Relaxed structures from a DFT study of the reaction O-GaEt(OH)* + H2O → O-Ga(OH)2* + C2H6 (co-reactant's ligand exchange; following O-H* + GaEt3 → O-GaEt2* + C2H6 and then O-GaEt2* + H2O → O-GaEt(OH)* + C2H6; the grafted Ga is bonded to one O and one OH of the surface) on α-cristobalite SiO2(101) with 4.9 single silanols per nm²

They can include metastable forms, forms that only their symmetry keeps from distorting, and reference structures, such as a clean host or a free molecule. Many lattices were held, and may come from another functional. Learned potentials proposed many of the starting structures, and made any amorphous part.

A slab (2 C, 1 Ga, 23 H, 66 O and 32 Si atoms), relaxed in r2SCAN+rVV10 with the first 40 atoms held:
124
Lattice="12.8567 0 0 -2.0524 12.6918 0 0 0 25" pbc="T T F"
H 7.08 2.814 6
H 3.353 5.987 6
H -0.375 9.16 6
H 8.755 12.333 6
H 1.73 0.184 6.474
H 10.859 3.357 6.474
H 7.132 6.53 6.474
H 3.405 9.703 6.474
O 5.86 1.102 7.332
O 2.133 4.275 7.332
O 11.262 7.448 7.332
O 7.535 10.621 7.332
Si 6.589 2.542 7.355
Si 2.862 5.715 7.355
Si -0.866 8.888 7.355
Si 8.264 12.061 7.355
Si 2.254 0.294 7.843
O 9.266 0.518 7.774
Si 11.383 3.467 7.843
O 5.539 3.691 7.774
Si 7.656 6.64 7.843
O 1.812 6.864 7.774
Si 3.929 9.813 7.843
O 10.942 10.037 7.774
O 0 2.816 7.898
O 9.129 5.989 7.898
O 5.402 9.162 7.898
O 1.675 12.335 7.898
Si 5.232 0.017 8.345
O 2.383 1.84 8.29
Si 1.505 3.19 8.345
O 11.512 5.013 8.29
Si 10.634 6.363 8.345
O 7.785 8.186 8.29
Si 6.907 9.536 8.345
O 4.058 11.358 8.29
O 7.806 2.577 8.414
O 4.078 5.75 8.414
O 0.351 8.923 8.414
O 9.48 12.096 8.414
Si 9.108 1.72 8.853
O 10.408 2.677 8.869
Si 5.378 4.894 8.855
O 6.682 5.849 8.867
Si 1.651 8.065 8.854
O 2.955 9.02 8.865
Si 10.78 11.236 8.855
O -0.775 12.194 8.866
O 5.223 0.669 9.822
O 1.519 3.842 9.817
O 10.654 7.01 9.822
O 6.943 10.186 9.819
O 1.466 7.477 10.348
O 10.567 10.654 10.346
O 8.934 1.153 10.365
O 5.197 4.336 10.364
O 9.184 5.356 11.229
O 5.448 8.539 11.215
Si 6.259 9.94 11.249
Si 4.535 0.452 11.268
O 0.082 2.191 11.264
Si 0.861 3.615 11.267
Si 9.975 6.775 11.259
O 1.706 11.73 11.263
O 3.563 1.686 11.622
O -0.169 4.822 11.587
O 8.95 7.98 11.588
O 5.25 11.166 11.567
Si 9.412 1.378 11.897
Si 5.649 4.565 11.902
Si 1.919 7.73 11.884
Si 11.064 10.863 11.877
O -0.33 10.234 12.096
O 10.878 0.788 12.189
O 7.124 3.962 12.192
O 3.391 7.12 12.166
O 2.052 9.296 12.217
O -1.676 12.431 12.236
O 9.481 2.94 12.291
O 5.766 6.134 12.274
O 5.749 0.48 12.357
Si 12.445 1.136 12.402
O 2.028 3.677 12.38
Si 8.68 4.339 12.39
O 11.124 6.793 12.396
Si 4.934 7.513 12.372
O 7.401 9.964 12.393
Si 1.203 10.67 12.409
Si -0.398 5.94 12.74
Si 8.729 9.099 12.742
Si 5.002 12.304 12.678
O 8.338 0.587 12.847
Si 3.319 2.787 12.802
O 0.862 6.949 12.833
O 9.999 10.093 12.832
O 4.631 3.762 12.87
O 8.933 5.036 13.841
O 5.19 8.248 13.813
O 1.426 11.297 13.845
O -0.139 1.789 13.866
O 4.638 11.527 14.106
H 0.785 1.767 14.171
O 2.939 2.127 14.208
H 9.844 4.994 14.17
O -0.752 5.215 14.157
H 6.096 8.176 14.153
O 8.361 8.373 14.153
H 4.989 10.625 14.197
H 6.379 2.837 14.261
H 8.745 7.504 14.323
H -0.316 4.377 14.353
H 7.591 1.941 14.496
H 3.596 1.523 14.703
O 6.806 2.291 14.935
H 2.718 8.442 14.968
Ga 2.684 11.565 15.145
O 4.633 0.656 15.444
H 5.479 1.144 15.433
H 1.231 8.929 15.774
C 2.306 8.794 15.917
C 2.983 10.087 16.377
H 4.061 9.941 16.505
H 2.445 7.993 16.649
H 2.605 10.403 17.355

A slab (2 C, 1 Ga, 23 H, 66 O and 32 Si atoms), relaxed in r2SCAN+rVV10 with the first 40 atoms held:
124
Lattice="12.8567 0 0 -2.0524 12.6918 0 0 0 25" pbc="T T F"
H 7.08 2.814 6
H 3.353 5.987 6
H -0.375 9.16 6
H 8.755 12.333 6
H 1.73 0.184 6.474
H 10.859 3.357 6.474
H 7.132 6.53 6.474
H 3.405 9.703 6.474
O 5.86 1.102 7.332
O 2.133 4.275 7.332
O 11.262 7.448 7.332
O 7.535 10.621 7.332
Si 6.589 2.542 7.355
Si 2.862 5.715 7.355
Si -0.866 8.888 7.355
Si 8.264 12.061 7.355
Si 2.254 0.294 7.843
O 9.266 0.518 7.774
Si 11.383 3.467 7.843
O 5.539 3.691 7.774
Si 7.656 6.64 7.843
O 1.812 6.864 7.774
Si 3.929 9.813 7.843
O 10.942 10.037 7.774
O 0 2.816 7.898
O 9.129 5.989 7.898
O 5.402 9.162 7.898
O 1.675 12.335 7.898
Si 5.232 0.017 8.345
O 2.383 1.84 8.29
Si 1.505 3.19 8.345
O 11.512 5.013 8.29
Si 10.634 6.363 8.345
O 7.785 8.186 8.29
Si 6.907 9.536 8.345
O 4.058 11.358 8.29
O 7.806 2.577 8.414
O 4.078 5.75 8.414
O 0.351 8.923 8.414
O 9.48 12.096 8.414
Si 9.108 1.721 8.853
O 10.409 2.677 8.866
Si 5.378 4.892 8.852
O 6.68 5.848 8.866
Si 1.649 8.063 8.851
O 2.953 9.019 8.866
Si 10.781 11.237 8.856
O -0.774 12.194 8.865
O 5.228 0.678 9.819
O 1.525 3.849 9.813
O 10.662 7.019 9.817
O 6.915 10.163 9.832
O 5.198 4.304 10.35
O 1.444 7.464 10.336
O 8.937 1.16 10.363
O 10.589 10.663 10.354
O 0.092 2.188 11.248
O 9.159 5.389 11.211
Si 4.546 0.455 11.26
Si 0.86 3.616 11.258
Si 9.971 6.794 11.251
O 5.432 8.585 11.33
Si 6.261 9.975 11.293
O 1.723 11.724 11.252
O 3.551 1.669 11.631
O -0.176 4.814 11.579
O 8.966 8.011 11.576
O 5.297 11.236 11.597
Si 9.417 1.412 11.89
Si 5.661 4.555 11.88
Si 1.918 7.695 11.868
Si 11.073 10.876 11.89
O 3.381 7.063 12.117
O -0.315 10.257 12.129
O 10.878 0.802 12.179
O 9.524 2.983 12.246
O 7.132 3.947 12.179
O 5.776 6.126 12.214
O 2.057 9.266 12.199
O -1.67 12.446 12.249
O 5.725 0.474 12.38
Si 12.442 1.148 12.394
O 2.03 3.68 12.369
Si 8.683 4.356 12.368
O 11.119 6.787 12.39
Si 4.911 7.481 12.404
O 7.435 9.992 12.404
Si 1.233 10.647 12.379
Si -0.409 5.93 12.734
Si 3.322 2.797 12.787
O 0.855 6.935 12.828
Si 8.746 9.111 12.752
O 10.022 10.101 12.846
Si 5.033 12.331 12.757
O 8.33 0.682 12.857
O 4.64 3.757 12.858
O 8.925 5.049 13.823
O 1.509 11.256 13.839
O -0.149 1.824 13.851
O 5.046 8.051 13.916
O -0.757 5.201 14.15
H 0.771 1.797 14.166
O 2.924 2.16 14.208
H 9.834 5.009 14.159
H 5.933 8.279 14.224
O 8.41 8.365 14.156
O 4.684 11.666 14.179
H 6.375 2.887 14.269
H -0.351 4.343 14.323
H 8.706 7.452 14.265
H 7.501 1.901 14.568
Ga 2.951 11.928 14.654
H 3.545 1.612 14.765
O 6.737 2.332 14.972
H 1.281 8.908 15.161
H 3.638 9.841 15.313
O 4.62 0.689 15.622
H 5.416 1.266 15.613
H 2.449 7.736 15.776
C 1.948 8.682 15.994
C 2.978 9.783 16.189
H 2.478 10.743 16.432
H 1.338 8.549 16.889
H 3.647 9.608 17.035

A slab (2 C, 1 Ga, 23 H, 66 O and 32 Si atoms), relaxed in r2SCAN+rVV10 with the first 40 atoms held:
124
Lattice="12.8567 0 0 -2.0524 12.6918 0 0 0 25" pbc="T T F"
H 7.08 2.814 6
H 3.353 5.987 6
H -0.375 9.16 6
H 8.755 12.333 6
H 1.73 0.184 6.474
H 10.859 3.357 6.474
H 7.132 6.53 6.474
H 3.405 9.703 6.474
O 5.86 1.102 7.332
O 2.133 4.275 7.332
O 11.262 7.448 7.332
O 7.535 10.621 7.332
Si 6.589 2.542 7.355
Si 2.862 5.715 7.355
Si -0.866 8.888 7.355
Si 8.264 12.061 7.355
Si 2.254 0.294 7.843
O 9.266 0.518 7.774
Si 11.383 3.467 7.843
O 5.539 3.691 7.774
Si 7.656 6.64 7.843
O 1.812 6.864 7.774
Si 3.929 9.813 7.843
O 10.942 10.037 7.774
O 0 2.816 7.898
O 9.129 5.989 7.898
O 5.402 9.162 7.898
O 1.675 12.335 7.898
Si 5.232 0.017 8.345
O 2.383 1.84 8.29
Si 1.505 3.19 8.345
O 11.512 5.013 8.29
Si 10.634 6.363 8.345
O 7.785 8.186 8.29
Si 6.907 9.536 8.345
O 4.058 11.358 8.29
O 7.806 2.577 8.414
O 4.078 5.75 8.414
O 0.351 8.923 8.414
O 9.48 12.096 8.414
Si 9.109 1.719 8.85
O 10.406 2.68 8.866
Si 5.377 4.892 8.851
O 6.681 5.847 8.867
Si 1.65 8.063 8.852
O 2.953 9.019 8.867
Si 10.782 11.238 8.855
O -0.774 12.196 8.865
O 5.235 0.679 9.819
O 1.53 3.862 9.807
O 10.65 7.003 9.827
O 6.906 10.168 9.83
O 8.943 1.122 10.342
O 5.189 4.303 10.347
O 1.447 7.468 10.34
O 10.603 10.666 10.355
O 0.096 2.204 11.236
Si 4.563 0.458 11.266
Si 0.865 3.629 11.251
O 9.153 5.417 11.291
Si 9.978 6.811 11.276
O 5.453 8.578 11.338
Si 6.255 9.985 11.294
O 1.744 11.724 11.26
O 3.558 1.668 11.633
O -0.169 4.829 11.577
O 8.993 8.046 11.598
O 5.27 11.225 11.61
Si 9.432 1.38 11.865
Si 5.668 4.548 11.873
Si 1.932 7.695 11.869
Si -1.758 10.898 11.884
O 10.901 0.783 12.149
O 3.394 7.06 12.111
O -0.297 10.263 12.132
O 9.543 2.962 12.167
O 7.132 3.923 12.158
O 5.787 6.116 12.215
O 2.071 9.264 12.206
O -1.628 12.469 12.23
O 5.736 0.487 12.392
Si 12.455 1.155 12.376
O 2.037 3.689 12.361
Si 8.684 4.308 12.375
O 11.135 6.806 12.409
Si 4.925 7.473 12.406
O 7.438 10.021 12.396
Si 1.253 10.649 12.385
Si -0.396 5.937 12.739
O 8.367 0.649 12.835
Si 3.322 2.799 12.783
O 0.872 6.936 12.836
Si 8.758 9.163 12.753
O 10.038 10.147 12.849
Si 5.047 12.34 12.769
O 4.647 3.753 12.861
O -0.15 1.832 13.836
O 1.528 11.256 13.846
O 8.904 4.863 13.895
O 5.056 8.036 13.922
O -0.746 5.196 14.15
H 0.765 1.801 14.16
O 2.92 2.17 14.207
H 9.829 4.894 14.185
H 5.941 8.273 14.228
O 8.406 8.453 14.174
O 4.692 11.675 14.192
H 6.025 3.046 14.303
H -0.332 4.34 14.316
H 8.884 7.654 14.416
Ga 2.965 11.952 14.653
H 3.531 1.617 14.768
O 6.461 2.593 15.038
H 7.33 3.001 15.109
H 1.375 8.875 15.134
H 3.695 9.882 15.395
O 4.59 0.689 15.64
H 5.36 1.29 15.698
H 2.55 7.742 15.803
C 2.01 8.67 15.998
C 2.993 9.806 16.236
H 2.451 10.75 16.439
H 1.363 8.518 16.863
H 3.618 9.658 17.12

A slab (2 C, 1 Ga, 23 H, 66 O and 32 Si atoms), relaxed in r2SCAN+rVV10 with the first 40 atoms held:
124
Lattice="12.8567 0 0 -2.0524 12.6918 0 0 0 25" pbc="T T F"
H 7.08 2.814 6
H 3.353 5.987 6
H -0.375 9.16 6
H 8.755 12.333 6
H 1.73 0.184 6.474
H 10.859 3.357 6.474
H 7.132 6.53 6.474
H 3.405 9.703 6.474
O 5.86 1.102 7.332
O 2.133 4.275 7.332
O 11.262 7.448 7.332
O 7.535 10.621 7.332
Si 6.589 2.542 7.355
Si 2.862 5.715 7.355
Si -0.866 8.888 7.355
Si 8.264 12.061 7.355
Si 2.254 0.294 7.843
O 9.266 0.518 7.774
Si 11.383 3.467 7.843
O 5.539 3.691 7.774
Si 7.656 6.64 7.843
O 1.812 6.864 7.774
Si 3.929 9.813 7.843
O 10.942 10.037 7.774
O 0 2.816 7.898
O 9.129 5.989 7.898
O 5.402 9.162 7.898
O 1.675 12.335 7.898
Si 5.232 0.017 8.345
O 2.383 1.84 8.29
Si 1.505 3.19 8.345
O 11.512 5.013 8.29
Si 10.634 6.363 8.345
O 7.785 8.186 8.29
Si 6.907 9.536 8.345
O 4.058 11.358 8.29
O 7.806 2.577 8.414
O 4.078 5.75 8.414
O 0.351 8.923 8.414
O 9.48 12.096 8.414
Si 1.648 8.063 8.848
Si 9.107 1.719 8.854
O 10.408 2.676 8.865
Si 5.379 4.893 8.853
O 6.681 5.849 8.865
O 2.952 9.018 8.867
Si 10.783 11.238 8.857
O -0.774 12.197 8.864
O 5.226 0.667 9.822
O 1.537 3.844 9.817
O 10.661 7.016 9.818
O 6.913 10.17 9.829
O 1.427 7.453 10.327
O 8.922 1.149 10.355
O 5.195 4.324 10.355
O 10.62 10.67 10.362
O 0.083 2.169 11.216
Si 0.85 3.595 11.248
O 9.174 5.376 11.221
Si 4.576 0.442 11.279
Si 9.974 6.785 11.254
O 5.445 8.562 11.3
Si 6.253 9.968 11.286
O 1.75 11.711 11.288
O 3.56 1.651 11.633
O -0.187 4.792 11.567
O 8.971 8.003 11.583
O 5.26 11.201 11.605
Si 9.401 1.384 11.886
Si 5.667 4.559 11.888
Si 1.916 7.665 11.853
Si 11.091 10.884 11.902
O 10.872 0.776 12.143
O 3.384 7.031 12.073
O 9.522 2.958 12.236
O 7.134 3.943 12.157
O 2.06 9.231 12.199
O -0.296 10.28 12.177
O 5.784 6.127 12.253
O -1.663 12.455 12.274
O 5.761 0.497 12.38
Si 12.422 1.144 12.369
O 1.999 3.637 12.386
Si 8.683 4.33 12.365
O 11.13 6.783 12.389
Si 4.904 7.478 12.382
O 7.428 9.979 12.398
Si 1.267 10.629 12.408
Si -0.411 5.904 12.725
Si 8.749 9.113 12.749
Si 3.33 2.797 12.758
O 4.611 3.782 12.841
O 0.863 6.897 12.82
O 10.023 10.108 12.837
Si 5.027 12.312 12.768
O 8.349 0.626 12.852
O -0.2 1.862 13.819
O 8.925 5.015 13.828
O 4.974 8.103 13.879
O 1.615 11.197 13.871
H 9.842 5.001 14.141
O -0.759 5.155 14.133
H 0.708 1.819 14.156
O 2.963 2.148 14.206
H -0.446 4.245 14.228
H 5.835 8.391 14.206
O 8.435 8.382 14.166
O 4.737 11.632 14.195
H 8.706 7.462 14.265
H 3.567 1.519 14.618
H 3.238 5.706 14.606
Ga 3.114 11.222 14.87
H 1.95 7.807 15.121
H 1.668 5.307 15.302
C 2.628 5.785 15.509
O 4.933 0.448 15.729
H 5.8 0.879 15.688
C 2.439 7.239 15.919
H 3.406 7.709 16.121
H 3.125 5.212 16.297
O 3.057 10.54 16.519
H 2.658 9.666 16.57
H 4.786 0.204 16.657
H 1.816 7.32 16.816
